## Pb2OS in R-3m
MACE-MPA-0 (machine-learned potential) results
lowest zone-centre optic mode frequency (negative when imaginary): -124.0 cm-1

## GeSi$_{5}$ in P3m1, +2.25% biaxial strain in the (0001) plane
GFN1-xTB (tight binding) results
lowest zone-centre optic mode frequency (negative when imaginary): 73.70 cm-1

## 2H-SiC in P63mc
DFT-PBE results
lowest zone-centre optic mode frequency (negative when imaginary): 255.6 cm-1

## Ta2CSi in R-3m
PET-MAD-S 1.6 (machine-learned potential) results
lowest zone-centre optic mode frequency (negative when imaginary): 124.6 cm-1

## Ga$_{3}$AlAs$_{3}$Bi in Pm
GFN1-xTB (tight binding) results
lowest zone-centre optic mode frequency (negative when imaginary): -26.93 cm-1

## TiMo in Cmmm, +1% uniaxial strain along [010], other dimensions held
EAM (force field) results
remark: doubtful: it relaxed to a cell whose proportions differ from the given one's by over 8%
lowest zone-centre optic mode frequency (negative when imaginary): 108.8 cm-1

## Ti$_{2}$IrCo$_{5}$ in Amm2
MACE-MPA-0 (machine-learned potential) results
lowest zone-centre optic mode frequency (negative when imaginary): 91.73 cm-1

## ordered Sc$_{0.8}$Ga$_{0.2}$N in C2/m
DFT-PBEsol results
lowest zone-centre optic mode frequency (negative when imaginary): 115.4 cm-1

## TiCo$_{4}$Ni$_{3}$Si$_{4}$ in Pm
PET-OMat-S (machine-learned potential) results
lowest zone-centre optic mode frequency (negative when imaginary): 84.96 cm-1

## Ga$_{5}$Al$_{2}$P$_{2}$As$_{5}$ in R3m
MACE-MPA-0 (machine-learned potential) results
lowest zone-centre optic mode frequency (negative when imaginary): 36.14 cm-1

## ordered Mg$_{0.5}$Zn$_{0.5}$S in P-4m2
DFT-PBE results
lowest zone-centre optic mode frequency (negative when imaginary): 103.3 cm-1

## ordered Si$_{0.5}$Ge$_{0.5}$ in P3m1, +0.8% biaxial strain in the (0001) plane
PET-OMAD-S (machine-learned potential) results
lowest zone-centre optic mode frequency (negative when imaginary): 54.04 cm-1

## HgZn$_{3}$Se$_{2}$Te$_{2}$ in P3m1
PBEsol+D3(BJ) results
lowest zone-centre optic mode frequency (negative when imaginary): 11.03 cm-1

## zincblende cadmium(II) telluride in F-43m, -1.5% biaxial strain in the (001) plane
PBEsol+D3 results
lowest zone-centre optic mode frequency (negative when imaginary): 150.6 cm-1

## brucite MgH$_{2}$O$_{2}$ in P-3m1, +2.25% shear strain between [0001] and [1-100]
PBE+D3(BJ) results
lowest zone-centre optic mode frequency (negative when imaginary): 282.4 cm-1

## MgCdZn$_{2}$O$_{4}$ in Amm2, +1.2% biaxial strain in the (001) plane
DFT-PBE results
lowest zone-centre optic mode frequency (negative when imaginary): 56.50 cm-1

## CuAu-I ordered In$_{0.5}$Ga$_{0.5}$As in P-4m2, +2% uniaxial strain along [110]
DFT-PBEsol results
lowest zone-centre optic mode frequency (negative when imaginary): 57.85 cm-1

## CsMgF$_{3}$ (caesium magnesium fluoride) in Pm-3m
DFT-r2SCAN results
lowest zone-centre optic mode frequency (negative when imaginary): 157.3 cm-1
relative permittivity ε$_{r}$ (electronic contribution, averaged over directions): 2.373
directionally averaged long-wavelength refractive index: 1.541
n$_{e}$ − n$_{o}$: 0.000

## ordered CoHg$_{0.5}$Cd$_{0.5}$ in Fm-3m
MACE-MPA-0 (machine-learned potential) results
remark: not the ground state
lowest zone-centre optic mode frequency (negative when imaginary): 105.8 cm-1

## Ta$_{2}$CuAl in Pmmm
PET-OMat-S (machine-learned potential) results
lowest zone-centre optic mode frequency (negative when imaginary): 66.77 cm-1

## Na2TaNbO6 in R3
MACE-MPA-0 (machine-learned potential) results
lowest zone-centre optic mode frequency (negative when imaginary): 89.14 cm-1

## HgZnSSe in P3m1, +0.8% biaxial strain in the (0001) plane
Stillinger-Weber (force field) results
lowest zone-centre optic mode frequency (negative when imaginary): 39.16 cm-1

## Zn$_{4}$GeSiO$_{8}$ in P3m1
rigid-ion Morse (force field) results
lowest zone-centre optic mode frequency (negative when imaginary): 48.53 cm-1

## Ba$_{2}$YNbO$_{6}$ (barium yttrium niobate) in Fm-3m, +2% biaxial strain in the (111) plane
DFT-PBEsol results
lowest zone-centre optic mode frequency (negative when imaginary): -96.82 cm-1
relative permittivity ε$_{r}$ (electronic contribution, averaged over directions): 4.875
directionally averaged long-wavelength refractive index: 2.208
n$_{e}$ − n$_{o}$: -0.008